Computed values

the Mn-Mo compound MnMo5 [Cmmm] was studied in PET-OMat-S (machine-learned potential) (remark: not the ground state), where its K_0 equals 218 GPa.

Within SG4, Al3As2Ga3Sb4 [P3m1] is found to have a K_0 of 57 GPa.

Within DFT (LDA), VIr3 [Pm-3m] (at 2 GPa) is found to have a K_0 of 382 GPa.

Fe6AlGe [P4/mmm] was studied in PET-OMat-S (machine-learned potential), where its K_0 equals 138 GPa.

Within DFT-r2SCAN, the Pd-Al compound Pd2Al [C2/m] is found to have a K_0 of 174 GPa.

magnesium molybdenum oxide (Mg2Mo3O8) [C2/m] was studied in DFT-PBEsol, where its K_0 equals 166 GPa.

the Ru-Ni compound Ru7Ni [Fm-3m] was studied in SevenNet-0 (machine-learned potential), where its K_0 equals 277 GPa.

Within PET-OMAD-S (machine-learned potential), hafnium niobium aluminum carbide (Hf5NbAl2C4) [P3m1] is found to have a K_0 of 152 GPa.

FeB2 [P6/mmm] (on the lattice of AlB2) was studied in vdW-DF2, where its K_0 equals 118 GPa.

the Pt-Pb-Sn compound Pt2PbSn [Fdd2] was studied in DFT-PBEsol, where its K_0 equals 128 GPa.

Within DFT-PBEsol, the Lu-Pd compound LuPd4 [I4/m] is found to have a K_0 of 160 GPa.

Within DFT-HSE06, Nb10Pb7 [P-31m] is found to have a K_0 of 118 GPa.